Compound; Symmetry; System; Functional; Remark; E_form [eV]
PdTe₄; P1̄; neutral H interstitial, supercell of 30 atoms, under palladium-rich conditions; OFR2; doubtful: it includes the strain energy of another functional's geometry; 0.3
LiScPb₂O₆; R3; neutral Li vacancy, 40-atom simulation cell, with respect to the elemental phases; r²SCAN+rVV10; -; 6.0
LaCu₁₀In; Pmmm; neutral Cu vacancy (site 5 of 5), 24-atom simulation cell, with respect to the elemental phases; SevenNet-0 (machine-learned potential); -; 0.9
Rh₆BSn₄; P6₃/mmc; neutral Rh vacancy, 44-atom simulation cell, with respect to the elemental phases; DFT (PBEsol); -; 1.4